DFT results

CrTaAs2 [P-3m1, No. 164] by r2SCAN meta-GGA -> D(E) averaged from about 0.4 eV below to about 0.4 eV above EF 0.474 states/eV per atom, maximum zone-centre vibrational frequency of the computational cell 249.7 1/cm, maximum spin magnetic moment on a single atom 3.223 Bohr magnetons